Simulation summary

| Formula | System | Functional | Remark | Thermochemical threshold energy at 0 K [eV] |
|---|---|---|---|---|
| gas-phase dissociative ionization e⁻ + AlCl(NMe2)2 → AlCl(NMe2) + NMe2⁺ (rearranged) + 2 e⁻ | - | PBE0-D3(BJ)//ωB97X-D3(BJ) | not checked against measurements | 9.55 |
| gas-phase dissociative electron attachment e⁻ + Y(iPr)Cl2 → Y(iPr)Cl⁻ (rearranged) + Cl | - | CCSD(T)//ωB97X-D3(BJ) | not checked against measurements | 4.18 |
| gas-phase dissociative ionization e⁻ + Te(OH)(OtBu) → Te(OH)⁺ + OtBu + 2 e⁻ | - | CCSD(T)//ωB97X-D3(BJ) | not checked against measurements | 11.14 |
| gas-phase ion-pair formation e⁻ + SbCl2(NHtBu) → SbCl2⁻ + NHtBu⁺ (rearranged) + e⁻ | - | PBE0-D3(BJ)//ωB97X-D3(BJ) | not checked against measurements; a ground state's spin is unsure | 5.77 |
| the gas-phase ion-pair formation e⁻ + MnCp(CO)2(NCMe) → Mn(CO)2(NCMe)⁺ (rearranged) + Cp⁻ + e⁻ | NCMe: acetonitrile | PBE0-D3(BJ)//ωB97X-D3(BJ) | not checked against measurements | 7.38 |
| gas-phase ion-pair formation e⁻ + Hf(NMe2)3(OAc) → Hf(NMe2)2(OAc)⁺ + NMe2⁻ + e⁻ | - | B2GP-PLYP-D3(BJ)//ωB97X-D3(BJ) | not checked against measurements | 8.61 |
| gas-phase dissociative electron attachment e⁻ + CrO2(OH)(OiPr) → CrO(OH)(OiPr)⁻ + O | - | r2SCAN-D4//ωB97X-D3(BJ) | not checked against measurements; the double hybrid and the other functionals disagree | 3.88 |
| gas-phase dissociative ionization e⁻ + SiH(NMe2)2 → SiH(NMe2) + NMe2⁺ (rearranged) + 2 e⁻ | - | ωB97M-V//ωB97X-D3(BJ) | not checked against measurements | 7.82 |